Calculated properties

Task: estimate the a mean-field microkinetic model on r2SCAN+rVV10//rev-vdW-DF2 (worse than guessing on published processes) result for thermal ALD of Rh on Rh(111) from RhH(CO)4, then H2 (doses: 10 Pa for 2 s then 100 Pa for 10 s, with 5 s purges) (remark: this model missed its lab check; the model has no sink for the precursor's carbon, so any that stays limits growth; the slab's lower magnetic state isn't used; self-limited growth; growth that counts as self-limited may still rise with the dose).
Answer: net growth per cycle (GPC) of Rh at 100 °C 2.9 atoms/nm²